First-principles data

ωB97M-V//ωB97X-D3(BJ) gives the pre-reactive complex for the protonolysis reaction In(NH₂)₂Cl + NH₃ → In(NH₂)₃ + HCl in the gas phase (singlet state) (remark: not checked against measurements) a relative enthalpy ΔH at 298 K (isolated reactants taken as zero) of -86.9 kJ mol⁻¹.
PW6B95-D3(BJ)//ωB97X-D3(BJ) gives the product complex of the gas-phase protolysis Ti(N(CH3)2)2Cl2 + N2H4 → Ti(N(CH3)2)(NH2NH)Cl2 + HN(CH3)2 (singlet state) (remark: not checked against measurements) a relative enthalpy ΔH at 298 K (isolated reactants taken as zero) of -78.0 kJ mol⁻¹.
PW6B95-D3(BJ)//ωB97X-D3(BJ) gives the product complex formed when Hf(N(CH₃)₂)4 is protonolyzed by HI in the gas phase to Hf(N(CH₃)₂)3I and HN(CH₃)₂ (singlet state) (remark: not checked against measurements) a relative enthalpy ΔH at 298 K (isolated reactants taken as zero) of -178.1 kJ mol⁻¹.
ωB97M-V//ωB97X-D3(BJ) gives the product complex of the gas-phase ligand exchange Ti(N(CH3)2)2Cl2 + AlCl3 → Ti(N(CH3)2)Cl3 + Al(N(CH3)2)Cl2 (singlet) (remark: not checked against measurements) a relative enthalpy ΔH at 298 K (isolated reactants taken as zero) of -153.1 kJ mol⁻¹.
r2SCAN-D4//ωB97X-D3(BJ) predicts that the pre-reaction complex of the gas-phase ligand exchange SiH₂Br₂ + AlH₃ → SiH₃Br + AlH₂Br (singlet state) (remark: not checked against measurements) has a relative enthalpy ΔH at 298 K (isolated reactants taken as zero) of -36.6 kJ mol⁻¹.
PBE0-D3(BJ)//ωB97X-D3(BJ) predicts that the product complex of the gas-phase silylation Ga(CH3)3 + Si2Cl6 → Ga(SiCl3)(CH3)2 + SiCl3CH3 (singlet) (remark: not checked against measurements) has a relative enthalpy ΔH at 298 K (isolated reactants taken as zero) of -89.3 kJ mol⁻¹.
PW6B95-D3(BJ)//ωB97X-D3(BJ) predicts that an intermediate in the gas-phase formation of WH₂Cl₄ and BH₂Cl from WHCl₅ and BH₃ via ligand exchange (spin multiplicity 1, containing both the breaking and the forming bonds) (remark: not checked against measurements) has a relative enthalpy ΔH at 298 K (isolated reactants taken as zero) of -133.9 kJ mol⁻¹.
PBE0-D3(BJ)//ωB97X-D3(BJ) predicts that the pre-reaction complex of the gas-phase ligand exchange Si(OCH₃)₄ + AlCl₃ → SiCl(OCH₃)₃ + Al(CH₃O)Cl₂ (singlet state) (remark: not checked against measurements) has a relative enthalpy ΔH at 298 K (isolated reactants taken as zero) of -132.1 kJ mol⁻¹.